First-principles data

According to the study of doping limits (r²SCAN+rVV10, against HSE06's band edges), MgPSe2S (space group C2/m) has an n-type doping limit below the CBM of 1.07 eV and a p-type pinning level E_pin − E_VBM of 0.15 eV.

According to the study of doping limits (r²SCAN+rVV10, against HSE06's band edges), Ba2P2S5 (space group Pca2_1) has an n-type doping limit below the CBM of 1.18 eV, a p-type pinning level E_pin − E_VBM of 0.94 eV and a lesser of the p-type doping limit above EV and the n-type doping limit below EC of 0.94 eV.